{"compound": "MoO₆V₃", "space_group": "R3", "method": "r2SCAN+rVV10", "formation energy from the elements [eV/atom]": -2.48}
{"compound": "AsS₃Y₄", "space_group": "I4/mmm", "method": "phonons alone in r2SCAN, at 300 K", "electron mean free path λ at 300 K (r2SCAN, with any SOC correction) [nm]": 6.3, "ρph(300 K) from r2SCAN with any SOC correction [μΩ cm]": 21.51}
{"compound": "Hf₅Sn₄", "space_group": "P6₃/mcm", "method": "r2SCAN+rVV10", "formation energy from the elements [eV/atom]": -0.48}
{"compound": "LiSe₄Sn₃", "space_group": "I4/mmm", "method": "linear response in PBEsol", "electron-phonon coupling parameter λel-ph": 0.88}
{"compound": "ScMgIn", "space_group": "P63/mmc", "method": "r2SCAN+rVV10", "principal plasma energy ratio ħω_p,mid/ħω_p,max": 0.75, "solar absorptance of a flat surface [%]": 44, "daylight transmittance at a film thickness of 200 nm [%]": 0.00, "plasmonic figure of merit −ε′/ε″ at 555 nm": 0.00, "reflectance at 555 nm [%]": 53, "555 nm reflectivity contrast between light polarizations [points]": 0}
{"compound": "OTi₃Zn", "space_group": "Cmcm", "method": "r2SCAN meta-GGA", "ρph(300 K) along the most conductive axis [μΩ cm]": 22.73}
{"compound": "Ag₂CsKTe₂", "space_group": "P-3m1", "method": "r2SCAN+rVV10", "formation energy from the elements [eV/atom]": -0.76}
{"compound": "LiLa4CuO8", "space_group": "Cmmm", "method": "HSE06 hybrid DFT", "formation energy from the elements [eV/atom]": -2.84}